| Crystal | Symmetry | Functional | Result |
|---|---|---|---|
| monoclinic Ba$_{5}$Bi$_{2}$O$_{10}$ | Cc | r²SCAN | elastic constant (C11) 80.2 GPa; elastic constant (C12) 32.8 GPa; elastic constant (C13) 38.8 GPa; elastic constant (C22) 86.6 GPa; elastic constant (C23) 40.4 GPa; elastic constant (C33) 161 GPa |
| hexagonal Gd$_{3}$CuGeS$_{7}$ | P6$_{3}$ | r2SCAN and HSE06 | elastic constant (C11) 128 GPa; elastic constant (C12) 40.7 GPa; elastic constant (C13) 53.8 GPa; elastic constant (C33) 77.2 GPa; elastic constant (C44) 39.4 GPa |
| tetragonal ZnNiFeF$_{6}$ | P4$_{2}$nm | r2SCAN+U and HSE06 | elastic constant (C11) 138 GPa; elastic constant (C12) 108 GPa; elastic constant (C13) 96.4 GPa; elastic constant (C33) 201 GPa; elastic constant (C44) 37.2 GPa; elastic constant (C66) 89.9 GPa |
| tetragonal Mg$_{4}$TeSe$_{2}$S | P-4m2 | r2SCAN+rVV10 and r2SCAN | elastic constant (C11) 78.2 GPa; elastic constant (C12) 29.6 GPa; elastic constant (C13) 43.6 GPa; elastic constant (C33) 56.2 GPa; elastic constant (C44) 23.3 GPa; elastic constant (C66) 11.5 GPa |
| CaP | P-6m2 | r²SCAN | elastic constant (C11) 112 GPa; elastic constant (C12) 46.8 GPa; elastic constant (C13) 13.4 GPa; elastic constant (C33) 111 GPa; elastic constant (C44) 28.5 GPa |
| orthorhombic Na$_{2}$Ga$_{2}$GeS$_{6}$ | Fdd2 | r²SCAN | elastic constant (C44) 2.5 GPa; elastic constant (C55) 17.3 GPa; elastic constant (C66) 11.7 GPa |
| MgGeF4 | C2 | r2SCAN+rVV10 and r2SCAN | elastic constant (C44) 27.3 GPa; elastic constant (C55) 16.6 GPa; elastic constant (C66) 6.8 GPa; elastic constant (C15) 2.4 GPa; elastic constant (C25) -7.4 GPa; elastic constant (C35) -0.4 GPa |
| tetragonal MgMnTe$_{2}$ | P-4m2 | r2SCAN+rVV10 and PBEsol+U | elastic constant (C11) 60.1 GPa; elastic constant (C12) 25.8 GPa; elastic constant (C13) 35.6 GPa; elastic constant (C33) 50.7 GPa; elastic constant (C44) 17.2 GPa; elastic constant (C66) 7.8 GPa |
| orthorhombic SrAg$_{2}$SiS$_{4}$ | I222 | r²SCAN | elastic constant (C44) 21.8 GPa; elastic constant (C55) 21.5 GPa; elastic constant (C66) 21.0 GPa |
| monoclinic Ga$_{3}$AsTe$_{2}$Se | Cm | r2SCAN+rVV10 and r2SCAN | elastic constant (C11) 99.1 GPa; elastic constant (C12) 12.6 GPa; elastic constant (C13) 22.8 GPa; elastic constant (C22) 95.6 GPa; elastic constant (C23) 23.9 GPa; elastic constant (C33) 74.4 GPa |
| α-Eu$_{2}$GeS$_{4}$ | - | r2SCAN and HSE06 | elastic constant (C46) -1.7 GPa |
| Ba3SrSi2 | Pmc21 | r²SCAN | elastic constant (C11) 42.6 GPa; elastic constant (C12) 15.8 GPa; elastic constant (C13) 15.2 GPa; elastic constant (C22) 44.5 GPa; elastic constant (C23) 16.6 GPa; elastic constant (C33) 34.0 GPa |
| Cu6TaNbSe8 | F-43m | r²SCAN | elastic constant (C11) 81.3 GPa; elastic constant (C12) 16.4 GPa; elastic constant (C44) 20.4 GPa |
| monoclinic In$_{3}$GaN$_{4}$ | Cm | r²SCAN | elastic constant (C46) -3.3 GPa |
| Ga2SSeTe | #9 | r2SCAN+rVV10 and r2SCAN | elastic constant (C11) 62.4 GPa; elastic constant (C12) 17.8 GPa; elastic constant (C13) 12.2 GPa; elastic constant (C22) 52.1 GPa; elastic constant (C23) 18.8 GPa; elastic constant (C33) 87.6 GPa |
| MgZnS2 | Cm | r²SCAN | elastic constant (C44) 32.4 GPa; elastic constant (C55) 28.7 GPa; elastic constant (C66) 19.3 GPa; elastic constant (C15) 3.7 GPa; elastic constant (C25) 9.1 GPa; elastic constant (C35) -12.3 GPa |